DFT results

formula & space group & theory & bulk/shear modulus ratio & vl [km/s] & transverse sound velocity [km/s] & mean sound speed [km/s] & TD [K] & minimum lattice thermal conductivity κ_min [W m⁻¹ K⁻¹] \\
\hline
trigonal InGaGeF6 & #156 & r²SCAN+rVV10 & 1.50 & 2.97 & 1.76 & 1.95 & 229 & 0.56 \\
TlInS2-III & - & r2SCAN meta-GGA & 2.12 & 3.63 & 1.95 & 2.18 & 225 & 0.50 \\